DFT results

Compound; Space group; Functional; Remark; Result; measured
KPb2(CO3)2F; P6_3/mmc; r²SCAN+rVV10; -; "G-modulus 23.8 GPa; Young's modulus of elasticity 63.0 GPa; Poisson ratio (ν) 0.32; calculated density 5.94 g cm⁻³; bulk modulus 56.2 GPa; A_U 0.53"; density 5.807 g/cm³ (X-ray density)
ScZrNiCu; F-43m; DFT (r2SCAN); -; E_form -0.29 eV per atom; -
Mg6GaBi3; Pbam; r²SCAN+rVV10; -; Fermi-level DOS including spin-orbit effects 0.18 per eV per atom; -
FrAuThTe3; Cmcm; r²SCAN+rVV10; -; E_form -1.16 eV per atom; -
Ir2Si3; P6_3/mmc; DFT (r2SCAN); metallic, and in good metals electrons carry most of the heat; "Pugh's ductility index (B/G) 3.34; v_l 5.35 km/s; shear wave velocity 2.48 km/s; average elastic wave velocity v_m 2.79 km/s; Debye characteristic temperature 335 K; minimum lattice thermal conductivity 0.93 W/(m·K)"; -
HfTi2Zn9; R-3m; DFT (r2SCAN); -; product of resistivity and electron mean free path along the least favourable axis 25.9 ×10⁻¹⁶ Ω m²; -
MgTiPt4Zn2; P4/mmm; DFT (r2SCAN); -; density of states at the Fermi level 0.34 per eV per atom; -
UAsSe; P4/nmm; DFT (r2SCAN); -; "imaginary dielectric function ε_2 (interband only) at 0.5 eV 24; imaginary dielectric function ε_2 (interband only) at 0.75 eV 27; imaginary dielectric function ε_2 (interband only) at 1 eV 28; imaginary dielectric function ε_2 (interband only) at 1.25 eV 16; imaginary dielectric function ε_2 (interband only) at 1.5 eV 9.9; imaginary dielectric function ε_2 (interband only) at 2 eV 4.8"; -
Fe13Si3; Amm2; DFT (r2SCAN); -; "Fe 3d PDOS per atom integrated over occupied states 6.8; centroid of the occupied Fe 3d PDOS (E_F = 0) -2.60 eV; Si 3p PDOS per atom integrated over occupied states 3.1; centroid of the occupied Si 3p PDOS (E_F = 0) -4.77 eV"; -
La2MgIr4Ge3; P-4m2; DFT (r2SCAN); -; "wavelength of the dip in reflectivity 620 nm; reflectivity at the dip 45 %"; -
BaSnN2; I-42d; DFT (r2SCAN); -; "Pugh's ductility index (B/G) 2.53; v_l 4.60 km/s; shear wave velocity 2.34 km/s; average elastic wave velocity v_m 2.62 km/s; Debye characteristic temperature 295 K; minimum lattice thermal conductivity 0.74 W/(m·K)"; -
Rb2Hf6O13; C2/m; hybrid DFT (HSE06); -; computed bandgap energy 6.15 eV; -